DFT results

According to BEEF-vdW on rev-vdW-DF2 geometries, an ordered monolayer of the carboxylic acid C13H10O2 (R-COOH → RCOO* + ½ H2, R = biphenyl-4-yl) on bare Ir(111) (3.93 molecules per nm², 2 per cell) (remark: not checked against measurements; a thicker slab probably binds a little more strongly) has a reaction energy per molecule (from the uncoated surface and the gas, negative if favourable) of -1.05 eV.
According to r2SCAN+rVV10, a short-circuited thin-film capacitor of (001)-oriented P4mm PbTiO3 contacted by the NbO2 planes of two SrNbO3(001) electrodes (17 cation planes thick, ending in PbO, cubic perovskite SrNbO3 strained to fit the film, started as one domain, polarity named as it started) (remark: not checked against measurements; the film split into two opposed domains, so its polarization and field are only means; the relaxation didn't fully converge) has an out-of-plane strain in the film's middle (relative to the bulk at the same in-plane lattice) of -4.3 %.
At the DD-r2SCAN level, Si on C's site next to vanadium (V, which isn't a vacancy) on Si's site in 4H-SiC [P63mc] (in its lowest form at each charge) (remark: not checked against measurements) shows a lowest principal value of the elastic dipole (positive if it expands the crystal) (charge -1, Fermi level at the valence band top) of 20.8 eV, a middle principal value of the elastic dipole (positive if it expands the crystal) (charge -1, Fermi level at the valence band top) of 30.5 eV and a highest principal value of the elastic dipole (positive if it expands the crystal) (charge -1, Fermi level at the valence band top) of 30.5 eV.
At the harmonic transition-state theory on RPBE//rev-vdW-DF2 level, the reaction Ru(Cp)* → Ru(cyclo[CCHCHCHCH])* + H* on Al/Ru-terminated RuAl(110) shows a log10 of the forward rate constant in s⁻¹ (200 °C) of 1.0, a log10 of the forward rate constant in s⁻¹ (300 °C) of 3.0 and a log10 of the forward rate constant in s⁻¹ (400 °C) of 4.4.
At the ωB97M-V//ωB97X-D3(BJ) level, the reactant complex of the gas-phase abstraction Rh(EtCp)(cod) + OH → Rh(cyclo[CH2CH2CHCHCH2CHCHCH])(EtCp) + H2O (doublet; cod: 1,5-cyclooctadiene) (remark: not checked against measurements) shows an enthalpy at 298 K relative to the separated reactants of -71.2 kJ/mol.
At the PBEsol on HSE06 geometries level, the complex formed by a H interstitial and a H interstitial in θ-alumina (charge -1, spin 1/2, about C1 symmetry, nucleus: O with 4 Al at 1.83 to 2.01 Å, 2.24 Å from the atom with the most spin) (remark: this charge is never the stable one) shows an isotropic ¹⁷O hyperfine coupling a of -26.3 MHz, an axial ¹⁷O hyperfine coupling b (A∥ = a + 2b) of -5.37 MHz, a quadrupole coupling eQVzz/h of ¹⁷O of -0.94 MHz and a net spin on the atom (in its Voronoi cell) of 0.033 electrons.
At the r2SCAN on HSE06 geometries level, the complex formed by a Ta atom occupying a Hf lattice site and a Mg atom occupying a Hf lattice site in o-hafnium oxide [#29] (charge -2, spin 1/2, about C1 symmetry, nucleus: O with 1 Ta at 2.03 Å and 2 Hf at 2.11 to 2.15 Å, 2.03 Å from the atom with the most spin) (remark: the electron may be partly the host's own; in a test radical the isotropic part was over 25% off the all-electron value) shows an isotropic ¹⁷O hyperfine coupling a of -1.11 MHz and an axial ¹⁷O hyperfine coupling b (A∥ = a + 2b) of -4.04 MHz.
According to HSE06 ΔSCF, an added S atom (bonded to 3 O at 1.50 to 1.51 Å and 1 In at 2.68 Å; 2.2 Å into the amorphous HfO2 from the interface) at an O vacancy with added S (charge +6; 2.2 Å into the amorphous HfO2 from the interface) in a stack of amorphous HfO2 on amorphous In2O3 (remark: atoms' shifts narrowly missed their lab check; one small model of the interface; includes a wider rearrangement of the stack) has a core-level S 2p3/2 binding energy (from the valence band maximum of amorphous In2O3, calibrated to one measured line) of 166.41 eV.
At the DD-PBE0 on HSE06 geometries level, a Rh atom occupying a Ti lattice site in tetragonal strontium titanate [#140] (charge +1, spin 1, about C1 symmetry, nucleus: O with 1 Rh at 1.86 Å, 1 Ti at 2.14 Å and 2 Sr at 2.68 to 2.75 Å, 1.86 Å from the atom with the most spin) (remark: some of the distortion may be the host's own) shows an isotropic ¹⁷O hyperfine coupling a of -9.11 MHz, an axial ¹⁷O hyperfine coupling b (A∥ = a + 2b) of 12.7 MHz, a quadrupole coupling eQVzz/h of ¹⁷O of -3.70 MHz and a net spin on the atom (in its Voronoi cell) of 0.309 electrons.
According to r2SCAN+rVV10, vacancy-compensated Sr-doped Hf0.5Zr0.5O2 (monoclinic, P21/c) with 3.12% Sr on cation sites and 1.56% vacancies on O sites (coherent with the (111) plane of the polar phase at +1% biaxial strain, in its own most stable orientation, one SQS supercell (Zr16Hf15SrO63)) has a mean Bader charge of Sr of 1.58 e.
According to r2SCAN molecular dynamics, the recoil ejection of InF from the surface of HF-modified a-InGaZnO4 (7.7 HF per nm² added to the bare surface) (outward-normal kick to InF (3× In-O, 2× In-F surface bonds, In at −1.80 Å relative to the highest atom), 1.16 nm² cell area, 0 K, one trajectory, 8.361 eV recoil, fragment comprising the kicked atoms and ligands that remained bound to them, less any that dissociated) (remark: may be off, as the trajectory didn't conserve energy well; a learned potential made the glass) has a rise of the departing fragment (at 238.3 fs) of 3.50 Å, a rise of the departing fragment (at 301.3 fs) of 4.01 Å and a rise of the departing fragment (at 395.8 fs) of 4.51 Å.
At the r2SCAN+rVV10 on rescaled r2SCAN geometries level, C at a vacancy trap on the Al sublattice of tetragonal Al3Ru2 [#139] (symmetry-distinct Al site of lowest energy, 4 C–Ru and 1 C–Al contacts) (remark: not checked against measurements) shows a binding energy of interstitial C to the vacancy (positive if they attract, without zero-point energy) of 2.33 eV and a binding energy of interstitial C to the vacancy (positive if they attract, with zero-point energy from r2SCAN) of 2.35 eV.
At the PBEsol on HSE06 geometries level, a vanadium atom occupying a Zr lattice site in m-zirconia (charge +2, spin 1/2, about C1 symmetry, nucleus: O with 1 V at 1.71 Å and 2 Zr at 2.28 to 2.45 Å, 2.6 Å from the atom with the most spin) (remark: a lower, rearranged state exists) shows an isotropic ¹⁷O hyperfine coupling a of -2.73 MHz, an axial ¹⁷O hyperfine coupling b (A∥ = a + 2b) of -3.91 MHz, a quadrupole coupling eQVzz/h of ¹⁷O of -1.21 MHz and a net spin on the atom (in its Voronoi cell) of 0.022 electrons.
According to r2SCAN, substitutional W on Si sites at the (114)[1-10] symmetric tilt grain boundary of C11b-MoSi2 (substituted for the most compressed Si atom, one solute atom per 0.81 nm² of grain boundary) (remark: not checked against measurements) has a segregation energy from a substitutional site in bulk MoSi2 (negative if bound) of -1.28 eV.
According to r2SCAN, a Zn atom (neighbours O at 1.91, 2.02 and 2.03 Å; H at 1.70 Å; nearest metal Zn at 2.79 Å; 1.7 Å from the defect) at an O vacancy holding two H (charge 0; as two H on metals; the missing O was bonded to 1 Ga and 3 Zn; nearest metals Ga at 1.8 Å, Zn at 2.0 Å, Zn at 2.7 Å, Zn at 2.8 Å and Zn at 3.1 Å) in Ga-Zn-O in the amorphous phase (Ga:Zn at. ratio 1:5) (remark: not checked against measurements; a learned potential made the glass; with the core hole its sign may differ) has an initial-state Zn 1s binding-energy shift (relative to its element's mean in the defect-free film) of 0.43 eV and an initial-state Zn 1s binding-energy shift (relative to the same atom without the defect) of 0.29 eV.
According to r2SCAN-D4/SMD//B3LYP-D4, the aqueous cleavage of the Si-O bond of SiF-O at a corner of the cube Si8O12, whose other corners bear H (a cluster model of SiO2) by H3PO4 (associative pathway, 3 additional explicit waters, etchant concentration 1 mol/L) (remark: this method missed its lab check; the change with temperature is unreliable) has a log10 of the Eyring rate per bond in s⁻¹ (80 °C, 1 mol/L of etchant) of 2.1 and a log10 of the Eyring rate per bond in s⁻¹ (160 °C, 1 mol/L of etchant) of 2.0.
According to r2SCAN on HSE06 geometries, a Bi atom occupying a Si lattice site in α-quartz silica (charge 0, spin 1/2, about C1 symmetry, nucleus: Si with 4 O at 1.59 to 1.63 Å, 1.62 Å from the atom with the most spin) has a net spin on the atom (in its Voronoi cell) of 0.001 electrons.
At the PBEsol level, a single Al adatom at a close-packed step of Ta(110) shows an energy at the step's foot relative to the terrace of -0.891 eV.
At the rev-vdW-DF2 level, Rh substituting for one Si atom at a depth of 2.7 Å in Si-terminated IrSi(011) (c > a > b cell setting) (remark: a whole plane shifted sideways, so it may depend on the slab's size) shows a height of Rh above the clean surface's top atoms of -2.53 Å, a displacement of Rh from the lattice site of 0.19 Å, a distance from Rh to the nearest Ir of 2.52 Å, a distance from Rh to the nearest Si of 2.69 Å, a Bader charge of Rh of 0.05 e and a largest displacement of a host atom of 0.54 Å.
At the rev-vdW-DF2 level, Rh(CH2CHCHCH2)Cp adsorbed on Rh(211) precovered with 7.9 O per nm² (1.78 nm² cell) shows a net Bader charge on the adsorbate of 0.33 e, a work function change on adsorption of -0.65 eV and a highest harmonic wavenumber of the adsorbate of 3144 cm-1.
According to TASK on r2SCAN geometries, InAlP2 (P-4m2) with 3.12% of the P sites occupied by C (6.8×10²⁰ cm⁻³) (ordered alloy, periodically repeated neutral dopants, lattice constants fixed at the undoped r2SCAN values, no SOC) (remark: the same calculation in HSE06 missed its lab check; the band edge that is followed isn't the host's outermost in this method) has a calculated change in the band gap on doping (between the host-like band edges) of -0.013 eV.
At the HSE06 on r2SCAN geometries level, an O atom (bonded to 2 In and 2 Zn; 3.35 Å from the defect) at interstitial H (charge -1; as a hydroxyl; nearest metals Zn at 2.3 Å, Zn at 2.3 Å, Zn at 2.6 Å, Zn at 2.7 Å and In at 2.8 Å) in amorphous In-Ga-Zn oxide (In:Ga:Zn = 1:3:6) (remark: such values missed their lab check; a learned potential made the glass; metals trap two of the electrons, and in HSE06 such forms are almost never as stable as charge +1) shows a quadrupole coupling C_Q of ¹⁷O of -2.07 MHz.
According to DD-r2SCAN, In on Si's site next to interstitial O in diamond cubic Si [Fd-3m] (net spin 1 μB at charge 0 and 0 μB at charge -1) (remark: the pair isn't bound at some charges; one vibration describes it poorly; such values missed their lab check) has an effective phonon energy (charge 0, along the 0/-1 configuration coordinate) of 23 meV, a Huang Rhys factor (charge -1, from the geometry of charge 0) of 14, an effective phonon energy (charge -1, along the 0/-1 configuration coordinate) of 26 meV and an emission width at 0 K (electron capture at charge 0) of 0.08 eV.
According to r2SCAN, the complex formed by a Li interstitial and a Ca atom occupying a Ga lattice site in β-gallium oxide [#12] (q = 0, 6-fold coordinated Ga site, host Ga–O bond lengths 1.94–2.07 Å) (remark: such values missed their lab check, which had only other elements) has an initial-state Ga 2p binding-energy shift from the perfect crystal (one atom 1.9 Å from the defect's centre) of 0.21 eV, an initial-state Ga 2p binding-energy shift from the perfect crystal (one atom 2.3 Å from the defect's centre) of 0.11 eV, an initial-state Ga 2p binding-energy shift from the perfect crystal (one atom 3.1 Å from the defect's centre) of 0.32 eV and an initial-state Ga 2p binding-energy shift from the perfect crystal (one atom 3.8 Å from the defect's centre) of 0.29 eV.
At the r2SCAN-D4/SMD//B3LYP-D4 level, the aqueous oxidation of the Si-As bond of SiH2(OH)-AsH2 (a cluster model of arsenic-doped silicon) by H2O2 with HF (stepwise oxidation mechanism, with 3 additional explicit waters, etchant as a preformed complex at 1 M) (remark: this method missed its lab check) shows a Gibbs energy of the reactant complex relative to the separated reactants (25 °C) of 14.1 kJ/mol, a Gibbs energy of the intermediate relative to the separated reactants (adduct, 25 °C) of 49.2 kJ/mol, a Gibbs energy of the second transition state relative to the separated reactants (As-O forms, Si-As breaks, O-O breaks and 2 H transfers, 25 °C) of 45.8 kJ/mol and a Gibbs energy of the product complex relative to the separated reactants (25 °C) of -374.0 kJ/mol.
According to LAK on r2SCAN geometries, a Ga atom (bonded to 5 O; 3.92 Å from the defect) at an O vacancy holding one H (charge +1; as H on metal; the missing O was bonded to 2 Ga and 1 Zn; nearest metals Ga at 1.6 Å, Zn at 1.9 Å, Ga at 2.1 Å, Zn at 3.4 Å and Zn at 3.7 Å) in Ga-Zn-O in the amorphous phase (Ga:Zn at. ratio 2:1) (remark: such values missed their lab check; a learned potential made the glass) has a quadrupole coupling C_Q of ⁷¹Ga of -21.9 MHz.
According to HSE06, a near-interface C_O defect in a-Al2O3/In2O3(001) (bixbyite) (2.5 Å past interface 1 into the bixbyite In2O3) (remark: one site in one model; a metastable level; includes a wider rearrangement of the stack; this method missed its lab check) has a transition level above valence band of bixbyite In2O3 (+3/+2) of 0.97 eV.
At the HSE06 on r2SCAN geometries level, an In atom (bonded to 5 O; to 6 O without the defect; 2.69 Å from the defect) at an O vacancy holding one H (charge +1; as H on metal; the missing O was bonded to 3 In and 1 Zn; nearest metals In at 2.0 Å, In at 2.3 Å, Zn at 2.6 Å, In at 2.7 Å and In at 3.6 Å) in In-Zn-O in the amorphous phase (In:Zn at. ratio 1:3) (remark: such values missed their lab check, which had only other elements; a learned potential made the glass) shows a quadrupole coupling C_Q of ¹¹⁵In of 221 MHz.
According to r2SCAN, an O atom (bonded to 4 In; 2.92 Å from the defect) at interstitial H (charge +1; as a hydroxyl; nearest metals In at 2.5 Å, Ga at 2.6 Å, Zn at 2.6 Å, In at 2.6 Å and In at 2.7 Å) in non-crystalline In–Ga–Zn oxide with [In]:[Ga]:[Zn] = 3:1:1 (remark: not checked against measurements; a learned potential made the glass; without the cell's charged background, about 0.2 eV higher per unit of positive charge; with the core hole its sign may differ) has an initial-state O 1s binding-energy shift (relative to its element's mean in the defect-free film) of 0.65 eV and an initial-state O 1s binding-energy shift (relative to the same atom without the defect) of 0.14 eV.
At the r2SCAN+rVV10 level, Ba,Ta:Hf0.5Zr0.5O2, orthorhombic Pbcn, 3.12% Ba + 6.25% Ta on cation sites (zero external stress, random alloy modelled by one Zr15Hf14Ta2BaO64 SQS) shows an effective coordination number of Ta of 5.7, a mean bond length of Ta of 1.994 Å, an effective coordination number of Hf of 5.8, a mean bond length of Hf of 2.082 Å, an effective coordination number of Zr of 5.7 and a mean bond length of Zr of 2.095 Å.
At the ωB97M-V/C-PCM//B3LYP-D4 level, the Ge(GeH3)2(OH)-GeH3/H2O etch reaction (germanium cluster model, Ge-Ge bond breaking, NH3-assisted, aqueous) (associative pathway, 3 additional explicit waters, etchant concentration 1 mol/L) (remark: this method missed its lab check; ωB97M-V's barriers for Ge and SiGe are far above those from measured etch rates) shows a Gibbs energy barrier at 25 °C (largest rise from the reactants or any minimum reached first) of 119.2 kJ/mol and a log10 of the Eyring rate per bond in s⁻¹ (25 °C, 1 mol/L of etchant) of -8.1.
According to r2SCAN, B on Si's site with added H near the interface of pseudomorphic Si0.75Ge0.25 on Si(001) (3.4 Å into the Si0.75Ge0.25 from interface 1) (remark: one site in one model; one charge is only metastable; the passivant doesn't stay bonded at the defect; the same calculation in HSE06 missed its lab check) has a transition level above valence band of Si0.75Ge0.25 (0/-2) of 0.76 eV.